Calculated properties

formula, case, functional, remark, result
F-43m GaSb containing 5.5×10²⁰ cm⁻³ of C_Sb defects (3.12% of Sb sites), "regular array of uncharged dopant atoms, r2SCAN+rVV10-optimized cell of the undoped host, spin-orbit effects omitted", TASK on r2SCAN geometries, not checked against measurements, "energy of the L-point electron valley measured from the conduction-band edge, without doping 0.225 eV; undoped-host conduction valley offset from the CBM at 0.81 along Γ→X 0.684 eV"
F-43m ZnTe containing 5.6×10²⁰ cm⁻³ of N_Te defects (3.12% of Te sites), "regular array of uncharged dopant atoms, r2SCAN+rVV10-optimized cell of the undoped host, spin-orbit effects omitted", TASK on r2SCAN geometries, not checked against measurements, "energy of the L-point electron valley measured from the conduction-band edge, without doping 0.259 eV; Δ(EL − Ec) of the L conduction valley on doping 0.571 eV"
F-43m SiGe containing 7.3×10²⁰ cm⁻³ of Se_Si defects (3.12% of Si sites), "ordered alloy host, periodically repeated neutral impurities of -43m point symmetry, r2SCAN lattice of the dopant-free host, spin-orbit coupling not included", LAK on r2SCAN geometries, not checked against measurements; its carriers are neither clearly free nor bound, "energy of the L-point electron valley measured from the conduction-band edge, without doping 0.451 eV"
F-43m SiGe containing 7.3×10²⁰ cm⁻³ of Zn_Si defects (3.12% of Si sites), "ordered-alloy model without spin-orbit coupling, periodic arrangement of neutral dopant atoms, undoped bulk r2SCAN cell dimensions", TASK on r2SCAN geometries, not checked against measurements, "energy of the L-point electron valley measured from the conduction-band edge, without doping 0.541 eV; Δ(EL − Ec) of the L conduction valley on doping 0.012 eV"
F-43m SiGe containing 3.7×10²⁰ cm⁻³ of S_Ge defects (1.56% of Ge sites), "ordered alloy host, periodically repeated neutral impurities of -43m point symmetry, r2SCAN lattice of the dopant-free host, spin-orbit coupling not included", LAK on r2SCAN geometries, "not checked against measurements; another form is close in energy, and other methods may prefer it; its carriers are neither clearly free nor bound", "energy of the L-point electron valley measured from the conduction-band edge, without doping 0.451 eV"
F-43m GaAs containing 3.4×10²⁰ cm⁻³ of P_As defects (1.56% of As sites), "regularly spaced neutral dopants, constrained to the pristine r2SCAN cell, no SO coupling", TASK on r2SCAN geometries, not checked against measurements, "energy of the L-point electron valley measured from the conduction-band edge, without doping 0.338 eV; Δ(EL − Ec) of the L conduction valley on doping -0.005 eV"